formula & space group & system & method & remark & result \\
\hline
Na2PdH4 & I4/mmm & - & DFT-r2SCAN & - & E$_{hull}$ 0.0 meV atom⁻¹; cohesive energy per atom 2.54 eV per atom; theoretical density 2.87 g/cm3 \\
RhHf2N2 & I4/mmm & - & PBEsol+SOC & - & relative increase in electrical resistivity with temperature at room temperature 0.40 % per K; electrical resistivity at 77 K 2.1 μΩ·cm; ρ$_{wire}$ (8 nm, 300 K, best of three axes) 17 μΩ·cm; current-weighted MFP at room temperature 9.1 nm; τ$_{Drude}$ (300 K) 11 fs; electronic heat conductivity λ$_e$ at room temperature by the Wiedemann–Franz–Lorenz law 48 W m⁻¹ K⁻¹ \\
Ag$_2$BeSnSe$_4$ & I$\bar{4}$2m & hole carriers & HSE06+SOC & - & Seebeck coefficient (1e+18 cm⁻³ doping, 900 K) 83 μV/K; Seebeck coefficient (1e+19 cm⁻³ doping, 900 K) 487 μV/K; Seebeck coefficient (1e+20 cm⁻³ doping, 900 K) 316 μV/K; Seebeck coefficient (1e+21 cm⁻³ doping, 900 K) 148 μV/K \\
Ga$_2$Al$_2$GeO$_8$ & C2/m & at 600 K & DFT-r2SCAN & - & median speed of heat-carrying phonons along the lowest-κ direction 3.2 km s⁻¹; median relaxation time τ of the heat carriers in the most thermally resistive direction 11 ps \\
Cs2CaEuBi2 & P-4m2 & - & r²SCAN+rVV10 & - & constant-volume specific heat capacity at 298 K 0.168 J/(g K) \\
Mn$_2$Si(P$_2$O$_7$)$_2$ & C2/c & - & r²SCAN+U & - & average on-site force constant of Mn 139 N/m; average on-site force constant of Si 782 N/m; average on-site force constant of P 1039 N/m; average on-site force constant of O 396 N/m \\
TiRuRhAl & F-43m & at 600 K & DFT-r2SCAN & - & κ$_{lat}$ 16 W m⁻¹ K⁻¹; κ$_L$ (isotopically pure) 18 W m⁻¹ K⁻¹; κ$_{ph}$ with boundary scattering for 100 nm grains 12 W m⁻¹ K⁻¹; thermal diffusivity α (lattice only) 5.7 mm²/s; constant-volume heat capacity 2.91 MJ/(m³ K); anharmonic phonon line width in % of frequency (heat-capacity-weighted average) 0.66 \\
Sr$_2$TiO$_3$F$_2$ & P4/nmm & hole carriers & HSE06+SOC & - & Seebeck coefficient (1e+18 cm⁻³ doping, 900 K) 685 μV/K; Seebeck coefficient (1e+19 cm⁻³ doping, 900 K) 487 μV/K; Seebeck coefficient (1e+20 cm⁻³ doping, 900 K) 288 μV/K; Seebeck coefficient (1e+21 cm⁻³ doping, 900 K) 98 μV/K \\
Mg$_2$ZnO$_3$ & P$\bar{3}$m1 & - & DFT-HSE06 & - & ion-clamped dielectric constant 3.37; refractive index 1.84; n$_{max}$ − n$_{min}$ 0.015; reflectance R (hν < E$_g$) 0.087; high-frequency polarizability α$_∞$ 5.96 Å³ per formula unit \\
C$_5$H$_9$LuN$_2$O$_8$ & C222$_1$ & - & r²SCAN and r²SCAN+rVV10 & - & static ε$_r$ 6.0 \\
YSi$_3$N$_5$ & P2$_1$2$_1$2$_1$ & - & DFT-r2SCAN & without LO-TO splitting & highest Γ-point phonon frequency 1224 cm-1 \\
MgAs2O6 & P-31m & - & DFT-r2SCAN & - & E$_{hull}$ 0.0 meV atom⁻¹; cohesive energy per atom 4.49 eV per atom; theoretical density 5.00 g/cm3 \\